Calculations on an N atom (bonded to 2 C and W, and to Mg of the surface; one of 2 alike) of intact adsorbed W(NtBu)2(NMe2)2 on pristine MgO (100) facet (θ = 0.57 nm⁻²) with r2SCAN on r2SCAN+rVV10 geometries yield a Bader charge on N in the ground state of -1.27 e, a N Bader charge (core-hole state, incl. hole charge) of -1.21 e and a Bader electron gain ΔN of the adsorbate in response to core ionization (overestimates the transferred charge) of 0.13.
Calculations on an N atom (in C6H18N3Ti; bonded to 2 C and Ti, and to Al of the surface; one of 2 alike) of the adsorbed product of the step Ti(NMe2)4 → Ti(NMe2)3* + NMe2* on pristine AlN (10-10) facet (θ = 1.08 nm⁻²) with r2SCAN on r2SCAN+rVV10 geometries (remark: the product may have lower forms) yield a Bader charge on N in the ground state of -1.42 e, a N Bader charge (core-hole state, incl. hole charge) of -1.29 e, a Bader electron gain ΔN of the adsorbate in response to core ionization (overestimates the transferred charge) of 0.22 and a peak-to-peak variation of the initial-state nitrogen 1s shift among like atoms of 0.17 eV.
Calculations on a single N atom inserted into amorphous Ru70Ta30 (in one cell, at the highest saddle of the easiest endless path, with nearby atoms Ru 1.94, Ru 2.00, Ru 2.00, Ta 2.27, Ta 2.46, Ta 2.60 Å away) with DFT (r2SCAN) (remark: a learned potential made the glass) yield a partial charge on nitrogen from Bader analysis of -1.19 e, an est. partial vol. of N of 5.4 Å³ and a largest shift in a host atom's position (one ruthenium atom) of 0.55 angstrom.
With DFT (r2SCAN), we obtain for an N atom (bonded to 6 Ti at 2.11 to 2.27 Å; bonded to the added Ti; in the electrode's outer plane) at Ti on Al's site (2.2 Å into the amorphous Al2O3 from the electrode's outer plane) in a stack of sandwich of non-crystalline Al2O3 between TiN(001) slabs (oxygen content raised by 5.2 atoms per nm²) (remark: one small model of the interface; the stack has a lower, rebuilt form) a Bader charge on N in the ground state of -1.73 e.
With r2SCAN on r2SCAN+rVV10 geometries, we obtain for an N atom (bonded to 2 C and Hf; one of 3 alike) of intact adsorbed Hf(NMe2)4 on amorphous Si3N4 terminated with 4.3 F and 4.3 NH per nm² (θ = 0.86 nm⁻²) (remark: one small patch, and a learned potential made the glass; the surface is metastable, as it has a lower form) a Bader charge on N in the ground state of -1.30 e, a N Bader charge (core-hole state, incl. hole charge) of -1.21 e, a Bader electron gain ΔN of the adsorbate in response to core ionization (overestimates the transferred charge) of 0.10 and a peak-to-peak variation of the initial-state nitrogen 1s shift among like atoms of 0.21 eV.
Calculations on a surface N atom (bonded to 3 Ga, and to Al of the adsorbate; 0.1 Å above the adsorbate-free surface's top heavy atom) beside intact adsorbed AlMe3 on pristine GaN (10-10) facet (θ = 1.01 nm⁻²) with r2SCAN on r2SCAN+rVV10 geometries (remark: partly dissociated, with a bond stretched by over 18%; at best metastable, as a reacted form is lower) yield a Bader charge on N in the ground state of -1.78 e and a N Bader charge (core-hole state, incl. hole charge) of -1.45 e.
Calculations on a surface N atom (bonded to 5 Ti, and to B of the adsorbate; level with the adsorbate-free surface's top heavy atom) beside intact adsorbed BH3 on pristine TiN (100) facet (θ = 0.86 nm⁻²) with r2SCAN on r2SCAN+rVV10 geometries yield a Bader charge on N in the ground state of -1.95 e and a N Bader charge (core-hole state, incl. hole charge) of -1.59 e.
With r2SCAN on r2SCAN+rVV10 geometries, we obtain for an N atom (in C6H17HfN3; bonded to 2 C and Hf, and to Hf of the surface; N-C 1.48 Å, N-Hf 2.18 Å, N-surface Hf 2.39 Å) of the adsorbed product of the step O-Hf(NMe2)3* + O → O-Hf(NMe2)2(NMeCH2)* + OH (earlier: Hf(NMe2)4 binds at O-H and loses NMe2 as HNMe2) on hydroxyl-covered monoclinic HfO2(-111) with OH densities of 2.3 nm⁻² (terminal) and 2.3 nm⁻² (bridging) (θ = 0.76 nm⁻²) (remark: the product may have lower forms) a Bader charge on N in the ground state of -1.30 e, a N Bader charge (core-hole state, incl. hole charge) of -1.22 e and a Bader electron gain ΔN of the adsorbate in response to core ionization (overestimates the transferred charge) of 0.21.
With r2SCAN on r2SCAN+rVV10 geometries, we obtain for an N atom (in a molecule with no bond to the surface; bonded to 2 C and Sn; accepting an H bond from O) of intact adsorbed Sn(NMe2)4 on α-cristobalite SiO2(101) surface with 2.4 OSi(CH3)3 and 2.4 OH groups per nm² (θ = 0.61 nm⁻²) (remark: one of several forms of this termination; at best metastable, as a reacted form is lower) a Bader charge on N in the ground state of -1.25 e, a N Bader charge (core-hole state, incl. hole charge) of -1.19 e and a Bader electron gain ΔN of the adsorbate in response to core ionization (overestimates the transferred charge) of 0.11.
With r2SCAN on r2SCAN+rVV10 geometries, we obtain for an N atom (in C7H11NZr; bonded to 2 C and Zr; accepting an H bond from O) of the adsorbed product of the step O-H* + O-Zr(C5H5)(NMe2)2* → (O)2Zr(C5H5)(NMe2)* + HNMe2 (earlier: ZrCp(NMe2)3 binds at O-H and loses NMe2 as HNMe2) on hydroxylated hexagonal La2O3(0001), with 10.0 OH per nm² (coverage 0.83 per nm²) (remark: one of several forms of this termination; the surface is metastable, as it has a lower form; the product may have lower forms; a little less sure, as it converged slowly) a N Bader charge (core-hole state, incl. hole charge) of -1.21 e and a Bader electron gain ΔN of the adsorbate in response to core ionization (overestimates the transferred charge) of 0.20.
With DFT (r2SCAN), we obtain for N_O-Sr_Zr in monoclinic zirconium oxide in P2_1/c, No. 14 (charge +3, on the O site with 3 Zr at 2.05 to 2.16 Å, atom: N with 2 O at 1.27 to 1.29 Å, 2 Zr at 2.35 to 2.85 Å and 1 Sr at 2.72 Å, part of the defect) a ground-state Bader charge of N of 0.53 e.
Calculations on N_O-V_O in zircon-type hafnium orthosilicate (charge +3, atom: N with 1 O at 1.57 Å, 1 Si at 1.81 Å and 2 Hf at 2.24 to 2.34 Å, part of the defect) with DFT (r2SCAN) yield a ground-state Bader charge of N of -1.11 e.
Calculations on an N atom (bonded to 2 H and C, and to Ir of the surface) of intact adsorbed MeNH2 on adsorbate-free Ir(111) (θ = 0.98 nm⁻²) with r2SCAN on r2SCAN+rVV10 geometries yield a Bader charge on N in the ground state of -1.13 e, a N Bader charge (core-hole state, incl. hole charge) of -1.27 e and a Bader electron gain ΔN of the adsorbate in response to core ionization (overestimates the transferred charge) of 0.48.
With r2SCAN on r2SCAN+rVV10 geometries, we obtain for an N atom (in H3N2; bonded to 2 H and N; accepting an H bond from O, donating an H bond to O) of the adsorbed product of the step OH* + N2H4 → NHNH2* + H2O on hydroxylated β-Ga2O3(010) at a terminal OH coverage of 5.8 nm⁻² and a bridging OH coverage of 5.8 nm⁻² (θ = 0.73 nm⁻²) (remark: the product may have lower forms) a Bader charge on N in the ground state of -0.84 e, a N Bader charge (core-hole state, incl. hole charge) of -0.95 e and a Bader electron gain ΔN of the adsorbate in response to core ionization (overestimates the transferred charge) of 0.22.
Calculations on an N atom (bonded to 2 C and Si) of intact adsorbed SiH3(NEt2) on (2×2)-O/Ru(0001) (0.25 ML, hcp hollow) (θ = 0.99 nm⁻²) with r2SCAN on r2SCAN+rVV10 geometries (remark: at best metastable, as a reacted form is lower; the hole is probably overscreened in this small cell) yield a N Bader charge (core-hole state, incl. hole charge) of -1.34 e and a Bader electron gain ΔN of the adsorbate in response to core ionization (overestimates the transferred charge) of 0.42.
Calculations on an N atom (bonded to 2 C and Zr, and to Ta of the surface; N-C 1.47 Å, N-Zr 2.19 Å, N-surface Ta 2.31 Å) of intact adsorbed ZrCp(NMe2)3 on clean cubic TaN(100) in a distorted geometry (θ = 0.65 nm⁻²) with r2SCAN on r2SCAN+rVV10 geometries (remark: the thin slab distorts; the surface is metastable, as it has a lower form) yield a Bader charge on N in the ground state of -1.29 e, a N Bader charge (core-hole state, incl. hole charge) of -1.22 e and a Bader electron gain ΔN of the adsorbate in response to core ionization (overestimates the transferred charge) of 0.71.
Calculations on an N atom (in C4H13N2Si; bonded to 2 C and Si; accepting an H bond from O) of the adsorbed product of the step O-H* + SiH(NMe2)3 → O-SiH(NMe2)2* + HNMe2 on α-Al2O3 with a hydroxylated (0001) facet carrying terminal OH at 5.1 nm⁻² and bridged OH at 5.1 nm⁻² (θ = 0.73 nm⁻²) with r2SCAN on r2SCAN+rVV10 geometries (remark: the product may have lower forms) yield a Bader charge on N in the ground state of -1.49 e, a N Bader charge (core-hole state, incl. hole charge) of -1.32 e and a Bader electron gain ΔN of the adsorbate in response to core ionization (overestimates the transferred charge) of 0.16.
With DFT (r2SCAN), we obtain for Cl on O's site next to N on O's site in Cu2O in Pn-3m (charge 0, atom: N with 5 Cu at 1.82 to 1.89 Å, part of the defect) a ground-state Bader charge of N of -1.20 e.
Calculations on an N atom (in C8H25HfN4; bonded to H, 2 C and Hf; donating an H bond to O) of reacted Hf(NMe2)4 (turned into C8H25HfN4 (with H from the slab, on In and O)) on hydroxylated bixbyite In2O3(111), with 3.4 bridging OH per nm² (coverage 0.56 per nm²) with r2SCAN on r2SCAN+rVV10 geometries (remark: other products may be lower) yield a Bader charge on N in the ground state of -1.25 e, a N Bader charge (core-hole state, incl. hole charge) of -1.23 e and a Bader electron gain ΔN of the adsorbate in response to core ionization (overestimates the transferred charge) of 0.16.
With r2SCAN on r2SCAN+rVV10 geometries, we obtain for an N atom (bonded to 2 C and Ti, and to Al of the surface; one of 2 alike) of intact adsorbed Ti(NMe2)4 on adsorbate-free Al(111) (θ = 0.91 nm⁻²) (remark: partly dissociated, with a bond stretched by over 18%) a Bader charge on N in the ground state of -1.45 e, a N Bader charge (core-hole state, incl. hole charge) of -1.30 e and a Bader electron gain ΔN of the adsorbate in response to core ionization (overestimates the transferred charge) of 0.56.
With DFT (r2SCAN), we obtain for N_P-O_P in zinc-blende gallium(III) phosphide (charge +1, atom: N with 4 Ga at 1.96 to 2.09 Å, part of the defect) a ground-state Bader charge of N of -1.36 e.
With r2SCAN on r2SCAN+rVV10 geometries, we obtain for an N atom (in C9H24HfN3; bonded to 2 C and Hf; one of 3 alike) of the adsorbed product of the step O-H* + Hf(NEtMe)4 → O-Hf(NEtMe)3* + HNEtMe on hydroxylated wurtzite-phase ZnO(10-10) carrying 3.0 terminal and 3.0 bridging OH with 3.0 co-adsorbed H2O per nm² (θ = 0.75 nm⁻²) (remark: the product may have lower forms) a Bader charge on N in the ground state of -1.28 e, a N Bader charge (core-hole state, incl. hole charge) of -1.19 e, a Bader electron gain ΔN of the adsorbate in response to core ionization (overestimates the transferred charge) of 0.12 and a peak-to-peak variation of the initial-state nitrogen 1s shift among like atoms of 0.43 eV.
With r2SCAN on r2SCAN+rVV10 geometries, we obtain for an N atom (bonded to H, C and Si) of intact adsorbed SiH2(NHtBu)2 on amorphous InGaZnO4 with a surface OH density of 6.9 nm⁻² (θ = 0.43 nm⁻²) (remark: one small patch, and a learned potential made the glass; the surface is metastable, as it has a lower form; a bond of the surface opens) a Bader charge on N in the ground state of -1.56 e, a N Bader charge (core-hole state, incl. hole charge) of -1.35 e and a Bader electron gain ΔN of the adsorbate in response to core ionization (overestimates the transferred charge) of 0.14.
With DFT (r2SCAN), we obtain for a single N atom inserted into amorphous Ru72B28 (in one cell, at the highest saddle of the easiest endless path, with nearby atoms B 1.57, Ru 2.01, Ru 2.01, Ru 2.02, Ru 2.04, Ru 2.49 Å away) (remark: a learned potential made the glass) a partial charge on nitrogen from Bader analysis of -1.42 e, an est. partial vol. of N of 7.3 Å³ and a largest shift in a host atom's position (one ruthenium atom) of 0.26 angstrom.
With r2SCAN on r2SCAN+rVV10 geometries, we obtain for an N atom (in C2H6N; bonded to 2 C, and to 2 W of the surface) of the adsorbed product of the step Hf(NMe2)4 → Hf(NMe2)3* + NMe2* on W(110), with half a layer of O in threefold hollows (2×1) (coverage 0.88 per nm²) (remark: the product may have lower forms) a Bader charge on N in the ground state of -1.20 e, a N Bader charge (core-hole state, incl. hole charge) of -1.18 e and a Bader electron gain ΔN of the adsorbate in response to core ionization (overestimates the transferred charge) of 0.58.